First-principles data

Within PBEsol, orthorhombic Pd₃Be (#63) (r2SCAN-relaxed structure, a < c < b) is found to have a Sharvin conductance per unit area through the (111) plane of 0.697 ×10¹⁵ S/m². Within HSE06, orthorhombic Zr₅Pd₉P₇ (#38) (r2SCAN-relaxed structure, a < c < b) is found to have a Sharvin conductance per unit area through the (111) plane of 0.161 ×10¹⁵ S/m². Within HSE06, tetragonal Hf₂Cd (#139) (after r2SCAN structural relaxation) is found to have a Sharvin conductance per unit area through the (001) plane of 0.304 ×10¹⁵ S/m², a Sharvin conductance per unit area through the (100) plane of 0.350 ×10¹⁵ S/m², a Sharvin conductance per unit area through the (110) plane of 0.393 ×10¹⁵ S/m², a Sharvin conductance per unit area through the (101) plane of 0.352 ×10¹⁵ S/m² and a Sharvin conductance per unit area through the (111) plane of 0.393 ×10¹⁵ S/m². Within PBEsol, CsCl-type TiOs (after r2SCAN structural relaxation) is found to have a Sharvin conductance per unit area through the (001) plane of 0.391 ×10¹⁵ S/m², a Sharvin conductance per unit area through the (110) plane of 0.394 ×10¹⁵ S/m² and a Sharvin conductance per unit area through the (111) plane of 0.397 ×10¹⁵ S/m². Within RPBE, orthorhombic CaAg (#63) (remark: not checked against measurements) is found to have a Sharvin conductance per unit area through the (001) plane of 0.594 ×10¹⁵ S/m², a Sharvin conductance per unit area through the (100) plane of 0.390 ×10¹⁵ S/m², a Sharvin conductance per unit area through the (010) plane of 0.473 ×10¹⁵ S/m², a Sharvin conductance per unit area through the (110) plane of 0.413 ×10¹⁵ S/m², a Sharvin conductance per unit area through the (101) plane of 0.537 ×10¹⁵ S/m² and a Sharvin conductance per unit area through the (011) plane of 0.589 ×10¹⁵ S/m². orthorhombic Li₄Ba₃Sb₄ (#71) (structure optimized with r2SCAN, axes chosen so that c > b > a) was studied in r2SCAN (remark: without dispersion, so weakly bound layers or chains may lie too far apart; its Fermi surface is small, so slight doping could change this greatly; it has a gap, or nearly one, in some functional, so may be no metal), where its Sharvin conductance per unit area through the (111) plane equals 0.0182 ×10¹⁵ S/m². Within r2SCAN, orthorhombic K₂SnBi (#57) (structure optimized with r2SCAN, axes chosen so that b > a > c) (remark: without dispersion, so weakly bound layers or chains may lie too far apart) is found to have a Sharvin conductance per unit area through the (001) plane of 0.167 ×10¹⁵ S/m², a Sharvin conductance per unit area through the (100) plane of 0.0214 ×10¹⁵ S/m², a Sharvin conductance per unit area through the (010) plane of 0.0214 ×10¹⁵ S/m², a Sharvin conductance per unit area through the (110) plane of 0.0232 ×10¹⁵ S/m², a Sharvin conductance per unit area through the (101) plane of 0.123 ×10¹⁵ S/m² and a Sharvin conductance per unit area through the (011) plane of 0.152 ×10¹⁵ S/m². MnP-type NiSi (Pnma) (r2SCAN structure, axes b < a < c) was studied in r2SCAN, where its Sharvin conductance per unit area through the (111) plane equals 0.612 ×10¹⁵ S/m². Ti2Sn3 (Cmce) (r2SCAN structure, axes a < c < b) was studied in HSE06, where its Sharvin conductance per unit area through the (001) plane equals 0.253 ×10¹⁵ S/m², its Sharvin conductance per unit area through the (100) plane equals 0.206 ×10¹⁵ S/m², its Sharvin conductance per unit area through the (010) plane equals 0.156 ×10¹⁵ S/m², its Sharvin conductance per unit area through the (110) plane equals 0.202 ×10¹⁵ S/m², its Sharvin conductance per unit area through the (101) plane equals 0.230 ×10¹⁵ S/m² and its Sharvin conductance per unit area through the (011) plane equals 0.250 ×10¹⁵ S/m². Within r2SCAN + SOC, pyrite-type AuSb₂ (after r2SCAN structural relaxation) is found to have a Sharvin conductance per unit area through the (001) plane of 0.455 ×10¹⁵ S/m², a Sharvin conductance per unit area through the (110) plane of 0.413 ×10¹⁵ S/m² and a Sharvin conductance per unit area through the (111) plane of 0.417 ×10¹⁵ S/m². Within r2SCAN, hexagonal YAgSi (#189) (after r2SCAN structural relaxation) is found to have a Sharvin conductance per unit area through the (0001) plane of 0.101 ×10¹⁵ S/m², a Sharvin conductance per unit area through the (101̄0) plane of 0.0563 ×10¹⁵ S/m², a Sharvin conductance per unit area through the (112̄0) plane of 0.0554 ×10¹⁵ S/m² and a Sharvin conductance per unit area through the (101̄1) plane of 0.0921 ×10¹⁵ S/m². hexagonal SrNi₂Ge (#194) was studied in LAK (remark: not checked against measurements), where its Sharvin conductance per unit area through the (0001) plane equals 0.192 ×10¹⁵ S/m², its Sharvin conductance per unit area through the (101̄0) plane equals 0.864 ×10¹⁵ S/m², its Sharvin conductance per unit area through the (112̄0) plane equals 0.856 ×10¹⁵ S/m², its Sharvin conductance per unit area through the (101̄1) plane equals 0.821 ×10¹⁵ S/m² and its average Sharvin conductance per unit area over all plane orientations equals 0.689 ×10¹⁵ S/m². orthorhombic BaRh₃Pb₆ (#63) (structure optimized with r2SCAN, axes chosen so that b > a > c) was studied in HSE06, where its Sharvin conductance per unit area through the (111) plane equals 0.395 ×10¹⁵ S/m². cubic ZrP (after r2SCAN structural relaxation) was studied in PBEsol, where its Sharvin conductance per unit area through the (001) plane equals 0.684 ×10¹⁵ S/m², its Sharvin conductance per unit area through the (110) plane equals 0.784 ×10¹⁵ S/m² and its Sharvin conductance per unit area through the (111) plane equals 0.831 ×10¹⁵ S/m². Within LAK, NaTl-type LiAl (after r2SCAN structural relaxation) is found to have a Sharvin conductance per unit area through the (001) plane of 0.139 ×10¹⁵ S/m², a Sharvin conductance per unit area through the (110) plane of 0.140 ×10¹⁵ S/m² and a Sharvin conductance per unit area through the (111) plane of 0.138 ×10¹⁵ S/m². Within LAK, AlB2-type BaGa2 (P6/mmm) (r2SCAN structure) is found to have a Sharvin conductance per unit area through the (0001) plane of 0.141 ×10¹⁵ S/m², a Sharvin conductance per unit area through the (101̄0) plane of 0.328 ×10¹⁵ S/m², a Sharvin conductance per unit area through the (112̄0) plane of 0.324 ×10¹⁵ S/m² and a Sharvin conductance per unit area through the (101̄1) plane of 0.286 ×10¹⁵ S/m².